DFT results

Calculations on a (103)-oriented surface of orthorhombic Ni5CaSi2 in Immm, no. 71 (spin-unpolarized) with r2SCAN yield a work function of 4.21 eV. With r2SCAN, we obtain for a (10-11)-oriented surface of rhombohedral Hf2Te3 in R-3, no. 148 a work function of 4.11 eV. With r2SCAN, we obtain for a (131)-oriented surface of orthorhombic Ni3Co2Th in Cmmm, no. 65 a work function of 3.93 eV. Calculations on a (11-2)-oriented surface of monoclinic Pt2Ni3B2 in C2/m, no. 12 (spin-unpolarized) with r2SCAN yield a work function of 5.38 eV. Calculations on a (130)-oriented surface of orthorhombic Mn4TbSi2 in Cmmm, no. 65 with r2SCAN yield a work function of 3.97 eV. With r2SCAN, we obtain for a (110)-oriented surface of monoclinic AuPd4B in C2/m, no. 12 a work function of 4.78 eV. Calculations on the (111) surface of ZrNbN in P4/nmm with PBEsol yield a work function of 3.11 eV. Calculations on a (021)-oriented surface of monoclinic Sn6S5 in C2/m, no. 12 with r²SCAN+rVV10 yield a work function of 3.91 eV. With r2SCAN, we obtain for a (102)-oriented surface of tetragonal Ti5GeSi2 in I4/mcm, no. 140 a work function of 3.98 eV. With r²SCAN+rVV10, we obtain for a (120)-oriented surface of orthorhombic PtCaP in Pmc21, no. 26 a work function of 3.92 eV. Calculations on the (103) surface of GdCo4B4 in P42/nmc with r2SCAN yield a work function of 4.14 eV. Calculations on a (10-11)-oriented surface of rhombohedral In3Te in R-3m, no. 166 with r²SCAN+rVV10 yield a work function of 4.24 eV. Calculations on a (10-12)-oriented surface of trigonal Nb2HfC3 in P-3m1, no. 164 with r2SCAN yield a work function of 3.50 eV. With r²SCAN+rVV10, we obtain for a (110)-oriented surface of tetragonal Bi3PbIn4 in I4/mcm, no. 140 a work function of 4.17 eV. Calculations on a (10-11)-oriented surface of hexagonal Sn6Mn6Er in P6/mmm, no. 191 with r2SCAN yield a work function of 4.36 eV. With r2SCAN, we obtain for a (151)-oriented surface of orthorhombic Ag5Pd in Cmmm, no. 65 a work function of 4.32 eV. Calculations on a (110)-oriented surface of L21 AlZrPd2 with r2SCAN yield a work function of 3.89 eV. Calculations on the (010) surface of AgSn2As3 in Cc with r²SCAN+rVV10 yield a work function of 4.71 eV. With r2SCAN, we obtain for the (100) surface of Ag3HfTe4 in P-43m a work function of 5.06 eV. Calculations on a (10-10)-oriented surface of hexagonal RuSc6Te2 in P-62m, no. 189 with r2SCAN yield a work function of 3.06 eV. Calculations on a (0001)-oriented surface of hexagonal Pt2Si3 in P63/mmc, no. 194 with r2SCAN yield a work function of 4.34 eV. With r2SCAN, we obtain for a (131)-oriented surface of monoclinic NbHf5C6 in C2/m, no. 12 a work function of 3.76 eV. With r2SCAN, we obtain for a (11-2)-oriented surface of monoclinic FeUGe a work function of 3.75 eV. Calculations on a (001)-oriented surface of AuCd-type PtMo with r2SCAN yield a work function of 5.15 eV. Calculations on a (101)-oriented surface of tetragonal In8CoCa2 in P4/mmm, no. 123 with r2SCAN yield a work function of 3.64 eV. With r2SCAN, we obtain for the (111) surface of Ir6Al2B in Fm-3m a work function of 5.38 eV. With r2SCAN, we obtain for a (31-1)-oriented surface of monoclinic InCuMg4 in C2/c, no. 15 a work function of 3.90 eV. Calculations on a (012)-oriented surface of orthorhombic In2Pt2Sc in Pmmn, no. 59 with r²SCAN+rVV10 yield a work function of 4.05 eV. With r2SCAN, we obtain for a (010)-oriented surface of orthorhombic Th5Ge4Se in Immm, no. 71 a work function of 3.38 eV. With r2SCAN, we obtain for the (10-12) surface of Y3Sb2Te in P-3m1 a work function of 3.23 eV. With r2SCAN, we obtain for a (111)-oriented surface of tetragonal Zr2Ge in I4/mcm, no. 140 a work function of 3.73 eV. With r2SCAN, we obtain for a (310)-oriented surface of monoclinic Ti2ScO5 in C2/c, no. 15 a work function of 3.58 eV.